Calculated properties

Task: estimate the LAK on r²SCAN geometries result for an In atom (neighbours O at 2.10, 2.14, 2.20, 2.21 and 2.32 Å; nearest metal In at 3.25 Å; 4.85 Å from the defect) at an O vacancy (charge +1; the missing O was bonded to 4 In; nearest metals In at 1.9 Å, In at 2.2 Å, In at 2.2 Å, In at 2.7 Å and In at 4.0 Å) in In2O3 with an amorphous structure (remark: a learned potential made the glass; it may ionize in a larger cell; this form is never the stable one in HSE06).
Answer: s-channel spin population in the atom's projector augmented-wave sphere 0.003 electrons, atomic p spin population (PAW sphere) 0.001 electrons and on-site d spin population (PAW sphere) 0.001 electrons

Q: What does DFT (LDA) give for wurtzite AlN with Zn on 16.7% of the cation sites and Zr on 16.7% of the cation sites (stress-free, one quasi-random Al32Zn8Zr8N48 cell) (remark: the same calculation in r2SCAN+rVV10 missed its lab check)?
A: The thickness-mode electromechanical coupling coefficient kt² is 14.2 %.

Q: What does r²SCAN-D4//ωB97X-D3(BJ) give for the dissociation of gaseous SiF(NCO) into SiF and NCO (remark: not checked against measurements)?
A: The bond dissociation energy at 0 K is 4.83 eV.

Q: What does r²SCAN + SOC give for 6R-CaGe2 in R-3m (r2SCAN structure)?
A: The resistivity–mean free path product for transport along a, constant-λ approximation is 93.8 ×10⁻¹⁶ Ω m², the product of bulk resistivity and electron mean free path for current along c, with constant mean free path is 140 ×10⁻¹⁶ Ω m² and the product of bulk resistivity and electron mean free path ρ0λ (constant λ, conductivity averaged over directions) is 105 ×10⁻¹⁶ Ω m².

Q: What does LAK + Landauer transport give for Si in bcc Mo (at the Σ13 (431)[-111] STGB) (substitutional solute on the Mo site, 3.95 atoms nm⁻²) (remark: the same calculation in r2SCAN missed its lab check on pure metals' clean boundaries; may not be converged)?
A: The increase in resistance-area product over the clean boundary is 0.293 fΩ m², the RA product is 1.16 fΩ m², the mean reflection coefficient for electrons is 56.8 % and the specific Landauer conductance (per unit area) is 0.4915 ×10¹⁵ S/m².

Task: estimate the r²SCAN+rVV10//rev-vdW-DF2 result for adsorbed CHCCC on Al-terminated Al3Ta(110) (remark: the same calculation in rev-vdW-DF2 missed its lab check).
Answer: ΔEf [CH4(g)/H2(g) reference] 7.45 eV

Task: estimate the B3LYP-D4/C-PCM result for the first transition state in the aqueous cleavage of the Ge-Si bond of Ge(SiH3)(OH)2-SiH3 (a cluster model of SiGe) by water (3 further explicit waters, in pure water, associative path; at this point: Ge-O forms and 2 H transfers).
Answer: length of the Ge–Si bond to the leaving group 2.390 Å, absolute value of the imaginary frequency 693 cm⁻¹, germanium–oxygen separation along the forming bond 2.334 Å and entering group–reaction centre–leaving group angle 82 °

Task: estimate the DD-r²SCAN result for a W dopant on a Hf site in monoclinic HfO2 in P21/c, no. 14 (total spin moment of 0 μB in the +2 charge state and 1 μB in the +1 charge state) (remark: such barriers missed their lab check, and real ones can be far lower).
Answer: classical thermal barrier for electron capture from the 1D configuration-coordinate model, starting charge state +2 1.58 eV and Marcus barrier for electron capture in charge state +2 1.62 eV